First-principles data

Compound & Space group & Functional & Density of states within about 0.4 eV of the Fermi level [states/eV per atom] & Energy of mixing from LaPd6Sb and LaPt6Sb in the P4/mmm structure [meV/atom] \\
\hline
La2Pd3Pt9Sb2 & I4/mmm & r2SCAN & 0.352 & -27.28 \\